r2SCAN + T-matrix and Boltzmann transport gives a ruthenium substitutional on gallium in cubic GaAs (charge +1, no free-carrier scattering, 1e20 defects/cm³) (remark: this method missed its lab check on dopants that give free carriers) an average phonon-defect relaxation rate 1/τ at 0.5 THz, mass mismatch only of 0.0023 ns⁻¹, an average phonon-defect relaxation rate 1/τ at 1 THz, mass mismatch only of 0.049 ns⁻¹, an average phonon-defect relaxation rate 1/τ at 1.5 THz, mass mismatch only of 0.47 ns⁻¹, an average phonon-defect relaxation rate 1/τ at 2 THz, mass mismatch only of 4.8 ns⁻¹, an average phonon-defect relaxation rate 1/τ at 3 THz, mass mismatch only of 5.5 ns⁻¹ and an average phonon-defect relaxation rate 1/τ at 4 THz, mass mismatch only of 1.1 ns⁻¹. HSE06 (partly with r2SCAN force constants) + T-matrix and Boltzmann transport predicts that Ga on Ge's site in diamond-cubic Ge (space group Fd-3m) (charge -1, no free-carrier scattering, 1e20 defects/cm³) (remark: the same calculation in r2SCAN missed its lab check on dopants that give free carriers) has an average phonon-defect relaxation rate 1/τ at 0.5 THz, mass mismatch only of 1.7e-05 ns⁻¹, an average phonon-defect relaxation rate 1/τ at 1 THz, mass mismatch only of 0.00030 ns⁻¹, an average phonon-defect relaxation rate 1/τ at 1.5 THz, mass mismatch only of 0.0021 ns⁻¹, an average phonon-defect relaxation rate 1/τ at 2 THz, mass mismatch only of 0.017 ns⁻¹, an average phonon-defect relaxation rate 1/τ at 3 THz, mass mismatch only of 0.058 ns⁻¹ and an average phonon-defect relaxation rate 1/τ at 4 THz, mass mismatch only of 0.034 ns⁻¹.